First-principles data

calcium magnesium zirconium nitride CaMgZr2N4 (#166) by DFT-r2SCAN -> density 5.09 g cm⁻³, decomposition energy (negative if stable) 13 meV atom⁻¹, cohesive energy 5.97 eV/atom
CdIBr (#186) by r²SCAN+rVV10 -> density 5.46 g cm⁻³, decomposition energy (negative if stable) 16 meV atom⁻¹, cohesive energy 2.28 eV/atom
zinc platinum oxide Zn4PtO5 (#131) by DFT-r2SCAN -> density 7.40 g cm⁻³, decomposition energy (negative if stable) 44 meV atom⁻¹, cohesive energy 3.95 eV/atom
Al2I3Br3 (Cm) by rev-vdW-DF2 -> density 4.45 g cm⁻³
AlBr2O4(ClO2) (#5) by DFT-r2SCAN -> density 2.95 g cm⁻³, cohesive energy 2.96 eV/atom
Ca3Rh3SiAs2 (#189) by DFT-r2SCAN -> density 6.15 g cm⁻³, cohesive energy 4.66 eV/atom, density of states at the Fermi energy 0.328 per eV per atom
antiperovskite Mg3SbN by r²SCAN+rVV10 -> density 4.26 g cm⁻³, decomposition energy (negative if stable) -57 meV atom⁻¹, cohesive energy 3.39 eV/atom
yttrium thorium oxide YTh2O (#164) by DFT-r2SCAN -> density 8.91 g cm⁻³, decomposition energy (negative if stable) 136 meV atom⁻¹, cohesive energy 6.19 eV/atom, density of states at the Fermi energy 0.70 per eV per atom
Li2ICl (#156) by r²SCAN+rVV10 -> density 2.83 g cm⁻³, decomposition energy (negative if stable) 48 meV atom⁻¹, cohesive energy 3.20 eV/atom
cesium mercury chloride CsHgCl3 (#25) by r²SCAN+rVV10 -> density 4.86 g cm⁻³, cohesive energy 2.58 eV/atom
LiScB2C2 (#44) by DFT-r2SCAN -> density 3.22 g cm⁻³, decomposition energy (negative if stable) 75 meV atom⁻¹, cohesive energy 6.04 eV/atom, density of states at the Fermi energy 0.15 per eV per atom
InHfBr3F2 (Cm) by r²SCAN+rVV10 -> density 5.09 g cm⁻³, decomposition energy (negative if stable) 94 meV atom⁻¹, cohesive energy 4.40 eV/atom
strontium arsenide SrAs (#194) by r²SCAN+rVV10 -> density 4.49 g cm⁻³, decomposition energy (negative if stable) 54 meV atom⁻¹, cohesive energy 3.75 eV/atom, density of states at the Fermi energy 0.18 per eV per atom
intermetallic SrTmTl5Pb (#71) by DFT-r2SCAN -> density 10.98 g cm⁻³, decomposition energy (negative if stable) 49 meV atom⁻¹, density of states at the Fermi energy 0.56 per eV per atom
intermetallic RbK4Bi2 (#166) by r²SCAN+rVV10 -> density 3.54 g cm⁻³, decomposition energy (negative if stable) 18 meV atom⁻¹, cohesive energy 1.87 eV/atom
Ba5Sb2Te5F6 (#6) by rev-vdW-DF2 -> density 5.54 g cm⁻³, decomposition energy (negative if stable) 25 meV atom⁻¹
Y2O2(CN2) (P-3m1) by DFT-r2SCAN -> density 4.26 g cm⁻³, decomposition energy (negative if stable) -66 meV atom⁻¹, cohesive energy 6.84 eV/atom
calcium monofluorophosphate (#9) by DFT-r2SCAN -> density 3.20 g cm⁻³, cohesive energy 5.52 eV/atom
actinium bismuth telluride Ac2BiTe (#166) by DFT-r2SCAN -> density 8.32 g cm⁻³, decomposition energy (negative if stable) -3 meV atom⁻¹, cohesive energy 4.46 eV/atom, density of states at the Fermi energy 0.42 per eV per atom
scandium niobium boride ScNbB4 (#191) by DFT-r2SCAN -> density 5.30 g cm⁻³, decomposition energy (negative if stable) -43 meV atom⁻¹, cohesive energy 6.84 eV/atom, density of states at the Fermi energy 0.12 per eV per atom
ThZr(CN2)N2 (#156) by DFT-r2SCAN -> density 6.36 g cm⁻³, decomposition energy (negative if stable) 6 meV atom⁻¹, cohesive energy 6.78 eV/atom
L12 LaTl3 by DFT-r2SCAN -> density 10.86 g cm⁻³, decomposition energy (negative if stable) -65 meV atom⁻¹, cohesive energy 2.97 eV/atom, density of states at the Fermi energy 0.54 per eV per atom
SrPbGeSe4 (#40) by r²SCAN+rVV10 -> density 5.72 g cm⁻³, decomposition energy (negative if stable) -6 meV atom⁻¹, cohesive energy 3.87 eV/atom
magnesium indium silicide Mg5InSi (#123) by DFT-r2SCAN -> density 2.89 g cm⁻³, decomposition energy (negative if stable) 68 meV atom⁻¹, cohesive energy 2.31 eV/atom, density of states at the Fermi energy 0.30 per eV per atom
intermetallic YMgGa (#129) by DFT (LDA) -> density 4.70 g cm⁻³, density of states at the Fermi energy 0.63 per eV per atom
rubidium sodium bismuth fluoride Rb2NaBiF6 (#225) by DFT-r2SCAN -> density 4.73 g cm⁻³, decomposition energy (negative if stable) 16 meV atom⁻¹, cohesive energy 3.85 eV/atom
calcium aluminum silicide Ca3Al4Si2 (#164) by DFT-PBE -> density 2.34 g cm⁻³, decomposition energy (negative if stable) 59 meV atom⁻¹, cohesive energy 3.49 eV/atom, density of states at the Fermi energy 0.28 per eV per atom
TiH (Fm-3m) by r²SCAN+rVV10 -> density 4.49 g cm⁻³, decomposition energy (negative if stable) 51 meV atom⁻¹, cohesive energy 4.01 eV/atom, density of states at the Fermi energy 0.77 per eV per atom
intermetallic Au4Sn5 (#87) by DFT-PBEsol -> density 10.32 g cm⁻³, density of states at the Fermi energy 0.44 per eV per atom
lead antimonide Pb3Sb (#63) by DFT-r2SCAN -> density 9.91 g cm⁻³, decomposition energy (negative if stable) 67 meV atom⁻¹, cohesive energy 2.72 eV/atom, density of states at the Fermi energy 0.47 per eV per atom
AcPO4 (P6222) by DFT-r2SCAN -> density 5.07 g cm⁻³, decomposition energy (negative if stable) 47 meV atom⁻¹, cohesive energy 6.33 eV/atom
radium zirconium selenide Ra2ZrSe4 (#55) by r²SCAN+rVV10 -> density 6.25 g cm⁻³, decomposition energy (negative if stable) 94 meV atom⁻¹, cohesive energy 4.81 eV/atom